First-principles data

| Formula | Symmetry | Case | Theory | Remark | Result | measured |
|---|---|---|---|---|---|---|
| Bi$_2$SrO$_6$ | #162 | titanium incorporated on the bismuth sublattice (TiBi), substitution level 1/6 | TM | - | calculated widest gap near the Fermi level 1.256 eV; calculated gap between filled and empty levels 0.000 eV | undoped Bi2SrO6 (P-31m): optical gap 2.0 eV (diffuse reflectance) |
| Sc$_2$MgCSb | #123 | neutral carbon interstitial (C$_\text{i}$), 30-atom cell, μ$_i$ = μ$_i$(pure element) | PET-OMat-S (machine-learned potential) | - | formation energy 1.12 eV | - |
| Al$_4$CuPt$_3$Ca$_2$ | #115 | neutral platinum monovacancy (VPt) (4-fold site), 30-atom cell, μ$_i$ = μ$_i$(pure element) | PET-MAD-S 1.6 (machine-learned potential) | - | formation energy 2.42 eV | - |
| SrBa$_2$B$_2$O$_6$ | #12 | - | MS1 | - | calculated widest gap near the Fermi level 4.274 eV; calculated gap between filled and empty levels 4.274 eV | - |
| Ga$_2$BN$_2$P | #44 | (1 0 0) face, film 9.6 angstroms in thickness | HSE06 | - | surface energy 1.17 J/m2 | - |
| Ba$_3$Si$_2$GeO$_9$ | #166 | - | PBEsol | - | elastic constant C33 373.8 GPa; elastic constant C44 64.71 GPa; highest zone-centre vibration of the computed cell 707.6 cm⁻¹; Poisson's ratio (Hill average) 0.242; longitudinal speed of sound in a polycrystal 6.335 km/s; transverse speed of sound in a polycrystal 3.694 km/s | - |
| KC | #142 | boron incorporated on the carbon sublattice (BC), substitution level 1/16 | N12 | doubtful: it includes the strain energy of another functional's geometry | substitution energy 2.56 eV | - |
| Ru$_2$YLaSi$_2$ | #99 | titanium incorporated on the yttrium sublattice (TiY), substitution level 1/4 | PET-OMat-S (machine-learned potential) | - | substitution energy 1.09 eV | - |
| Rb2RuCl4Br2 | I4/mmm | - | HSE06 | - | largest spin moment on one atom 1.564 μB | - |
| HgCd$_2$SSe$_2$ | #36 | (0 1 0) face, film 11.0 angstroms in thickness | HSE06 | - | mean distance to the nearest neighbour 2.545 Å; distance between the film's outermost nuclei 9.195 Å; shortest distance between two atoms 2.406 Å | - |
| Ca2AuGa | Fm-3m | neutral Ga vacancy, 32-atom cell, from the pure elements | N12 | doubtful: it includes the strain energy of another functional's geometry | formation energy 0.77 eV | - |
| PdSr$_2$ | - | (001) thin film, thickness of about 10 Å, with substitution of the outermost Sr by Ca | PBEsol+SOC | - | work function 2.59 eV | - |